Calculated properties

At the r2SCAN meta-GGA level, Ga6 W1 Zr1 (C2/m) (remark: doubtful: it includes the strain energy of another functional's geometry) shows an energy of formation of -0.22 eV per atom.
According to rev-vdW-DF2, a sheet of HfZrN2Cl2 (C2/m) (1 layer) has an ionization potential of 6.91 eV.
At the DFT (PBEsol) level, Au1 Cu1 Sn1 (001) (I4/mmm) (6.4 Å film) shows a mean distance to the nearest neighbour of 2.718 Å, a distance between the film's outermost nuclei of 3.985 Å and a shortest distance between two atoms of 2.651 Å.
At the SevenNet-l3i5+D3(BJ) (machine-learned potential) level, a Sb substitutional on Si (Sb_Si) in β-Si3N4 (1 in 12) shows a substitution energy of 5.72 eV.